Calculated properties

| Crystal | Space group | Case | Functional | Remark | Result |
|---|---|---|---|---|---|
| Au adatom on W(110) | - | - | GGA-PBEsol | the same calculation in r2SCAN+rVV10 missed its lab check on barriers | hopping diffusion barrier in the easiest direction 0.259 eV |
| H-terminated Si(100)-(2×1), one H per surface dimer atom | - | tricarbonyl(cycloheptatriene)molybdenum adsorbed, 1.18 nm² cell, gas at 10 Pa | transition-state theory on ωB97M-V//r2SCAN+rVV10 | not checked against measurements | log10 of the equilibrium fractional coverage by the intact molecule, ignoring reactions (250 °C) -8.3 |
| gas-phase reaction Zr(MeCp)H3 → Zr(MeCp)H2 + H | - | - | a collision-limit estimate on r2SCAN-D4//PBE0-D3(BJ) | not checked against measurements | log10 of an upper bound on the high-pressure rate constant in s⁻¹ (200 °C) -15.9; log10 of an upper bound on the high-pressure rate constant in s⁻¹ (300 °C) -10.1; log10 of an upper bound on the high-pressure rate constant in s⁻¹ (400 °C) -6.0 |
| wz-AlN with a cation-site In concentration of 4.17% | - | stress-free, one quasi-random Al46In2N48 cell | r²SCAN | the same calculation in r2SCAN+rVV10 missed its lab check | electromechanical coupling kt² 6.1 % |
| aqueous cleavage of the Si-C bond of Si(OH)3-CH2Cl (a cluster model of a low-k film, as made or after a plasma) by acid hydrolysis with H3O⁺ | - | 3 further explicit waters, etchant at 1 mol/L, direct path with no adduct | PBE0-D3(BJ)/SMD//B3LYP-D4 | this method missed its lab check; probably too high, as the hydronium must stay beside the bond | Gibbs energy of the reactant complex relative to the separated reactants (25 °C) 22.1 kJ/mol; Gibbs energy of the transition state relative to the separated reactants (Si-O forms, Si-C breaks and 2 H transfers, 25 °C) 194.3 kJ/mol; Gibbs energy of the product complex relative to the separated reactants (25 °C) -50.2 kJ/mol |
| TiN (100) (bare starting surface, added fluorine coverage 2.8 nm⁻²) | - | recoil ejection of F from the surface, kick along the outward normal to the F atom, which has 1 F-Ti bond to the surface and is outermost, 0.71 nm² cell at 0 K | r²SCAN | not checked against measurements | frozen-atom removal energy (to take neutral F far away with every atom frozen) 6.11 eV |
| a polycrystalline fluorite NiSi2 interconnect line with a 1 nm nonconducting liner | - | trench twice as deep as wide, 295 K, diffuse walls, grains as long as the conductor is wide | PBEsol + a Boltzmann-Landauer line model | not checked against measurements; some of the line model's inputs missed their lab checks; the grain boundaries' resistance may not be converged | resistance per length (8 nm wide trench) 8910 Ω/μm; resistance per length (10 nm wide trench) 4150 Ω/μm; resistance per length (15 nm wide trench) 1140 Ω/μm; resistance per length (20 nm wide trench) 485 Ω/μm; resistance per length (50 nm wide trench) 41.0 Ω/μm; resistance per length (12 nm wide trench) 2290 Ω/μm |
| amorphous Si$_{3}$N$_{4}$ (NH$_{2}$: 4.3 nm⁻², NH: 4.3 nm⁻²) | - | C atom (in CH3; bonded to 3 H, and to Si of the surface) of reacted InMe3 (split into C2H6In (on N) and CH3 (on Si)), coverage 0.86 per nm² | r2SCAN+rVV10 | one small patch, and a learned potential made the glass; the surface is metastable, as it has a lower form; other products may be lower | bond length C-H 1.09 Å; bond length C-Si (to the surface) 1.87 Å; height above the adsorbate-free surface's top heavy atom 0.3 Å |
| substitutional N on an O site with added F near the amorphous Al$_{2}$O$_{3}$/amorphous InGaZnO$_{4}$ interface | - | 0.2 Å into the amorphous InGaZnO4 from interface 1 | HISS | one site in one model; includes a wider rearrangement of the stack; its depth differs with its charge; not checked against measurements | passivation reaction energy (negative if exothermic) exchanging atoms with F2 molecules (Fermi level at mid-gap of amorphous InGaZnO4) -4.71 eV; passivation reaction energy (negative if exothermic) from HF, releasing 1/2 H2 (Fermi level at mid-gap of amorphous InGaZnO4) -1.66 eV |
| perovskite compound PbTiO$_{3}$ | - | (001) film at +2% biaxial strain, space group Amm2 | GGA-PBEsol | not checked against measurements | strain energy relative to the stress-free cell 56.3 meV per formula unit; mean in-plane stress (positive if tensile) 3.0 GPa |
| gas-phase reaction GeMe3Cl → GeMe3 + Cl | - | - | ωB97M(2)//PBE0-D3(BJ) | - | bond dissociation enthalpy at 298 K 439.9 kJ/mol |
| gas-phase reaction GaMe2(tBu) → GaMe2 + tBu | - | - | r2SCAN-D4//PBE0-D3(BJ) | not checked against measurements | bond dissociation enthalpy at 298 K 236.1 kJ/mol |
| F* on Al-terminated γ-TiAl(110) | - | - | detailed balance with unit sticking on rev-vdW-DF2 | this method missed its lab check on binding energies | log10 of the desorption rate constant in s⁻¹ (200 °C) -42.0; log10 of the desorption rate constant in s⁻¹ (300 °C) -32.2; log10 of the desorption rate constant in s⁻¹ (400 °C) -25.2 |
| Al(C$_{2}$H$_{5}$)$_{3}$_ad → Al(C$_{2}$H$_{5}$)$_{2}$_ad + C$_{2}$H$_{5}$_ad on CuAl$_{2}$(001) (θ phase, Al-terminated, 6.2 preadsorbed C$_{2}$H$_{5}$/nm²) | - | 1.46 nm² cell | r2SCAN+rVV10//rev-vdW-DF2 | the same calculation in rev-vdW-DF2 missed its lab check on clean surfaces' barriers; the surface itself rearranges; the layer rearranges into a higher form than its reference, and a lower one may exist; it binds differently on the clean surface | energy of the transition state less that on the clean surface, both relative to the gas 2.39 eV |
| clean ruthenium (0001) surface | - | reaction AlMe3 → C3H8Al* + H* (by C-H scission; AlMe3 = trimethylaluminium) at a full inhibitor layer of acetic acid (bound by AcOH → C2H3O2* + ½ H2; 7.6 per nm²), less one molecule per cell,, 1.57 nm² cell | r2SCAN+rVV10 | an unconfirmed saddle; the inhibitors move aside, over an unknown barrier | Bader charge of the reacting C atom at the transition state -0.77 e; Bader charge of the reacting H atom at the transition state 0.03 e |
| H2O impurity (one molecule, intact or as two OH) in amorphous 1:1:2 In-Ga-Zn oxide | - | at a site beside a void where it rests at charge 0 as two hydroxyls, with O bonded to Ga at 1.85 Å, Zn at 2.07 Å, and O bonded to Zn at 2.03 Å, In at 2.19 Å, Zn at 2.44 Å | HSE06 (relaxed in HSE06) | a learned potential made the glass; not checked against measurements, and a related check on crystals missed; one site in one model | energy as two hydroxyls less that as the whole molecule -0.47 eV |
| the reaction Rh(EtCp)(chd)* + O* → Rh(EtCp)* + cyclo[CH(O)CH2CH2CHCHCH]* on Rh(111) | - | chd: 1,3-cyclohexadiene | optB88-vdW//rev-vdW-DF2 | this method puts whole depositions too far uphill | reaction energy (each species adsorbed separately) -1.68 eV |
| H-free a-SiO_xC_y with 9 at.% C (cell composition Si$_{42}$C$_{10}$O$_{64}$) | - | reaction Si-O + H2O → Si-OH + H-O of one molecule with one Si-O bond, at one 1.61 Å bond picked as typical, with the attacked Si bonded to 4 O, and the leaving O to 2 Si at an angle of 129° to the bond | rev-vdW-DF2 on r2SCAN+rVV10 geometries | the same calculation in r2SCAN+rVV10 missed its lab check on reaction energies; the glass is a bond-switching model; the attacked bond doesn't fully break | reaction energy (from the free gas and the empty glass, negative if favourable) 0.44 eV |
| bixbyite diindium trioxide | - | silicon-for-indium substitution (SiIn), on the 8a site with 6 O neighbours at a mean 2.18 Å, with the pure elements as reservoirs | HSE | not checked against measurements | formation energy with Fermi level in mid gap -3.11 eV; most stable charge with Fermi level in mid gap 1 e; formation energy with Fermi level at valence band top (charge +1) -4.41 eV |
| cubic ruthenium monoaluminide | Pm$\bar{3}$m, #221 | in uniaxial strain normal to (100), lateral lattice held | r²SCAN | - | longitudinal modulus (at small strain) 344 GPa |
| monoclinic P21/c ZrO$_{2}$ doped with 12.5% Sn on the cation sites | - | stress-free, one quasi-random Zr28Sn4O64 cell | r2SCAN+rVV10 | not checked against measurements | shortest edge of the pseudocubic cell 5.127 Å; middle edge of the pseudocubic cell 5.208 Å; longest edge of the pseudocubic cell 5.310 Å |
| gaseous GeMe(SiH3) | - | name: methyl(silyl)germanium | ωB97M-V without VV10//ωB97X-D3(BJ) | - | dipole moment 0.97 D |
| Ga-Zn-O in the amorphous phase (Ga:Zn at. ratio 2:1) | - | O atom (neighbours Ga at 1.86 Å (which has 3 O), Ga at 1.87 Å (4 O), Ga at 2.06 Å (5 O); 2.69 Å from the defect) at an O vacancy holding one H (charge 0; as H on metal; the missing O was bonded to 2 Ga and 1 Zn; nearest metals Ga at 1.6 Å, Ga at 1.8 Å, Zn at 2.1 Å, Ga at 3.2 Å and Ga at 3.3 Å) | HSE06 on r2SCAN geometries | a learned potential made the glass; this form is never the stable one in HSE06 | net s spin on the atom (in its PAW sphere) 0.006 electrons; net p spin on the atom (in its PAW sphere) 0.065 electrons |
| amorphous In-Ga-Zn oxide (In:Ga:Zn = 3:1:2) | - | In atom (bonded to 6 O at 2.06 to 2.39 Å), defect-free, quenched sample 7 | r2SCAN with semicore states | such values missed their lab check, which had only other elements; a learned potential made the glass | quadrupole coupling C_Q of ¹¹⁵In -274 MHz |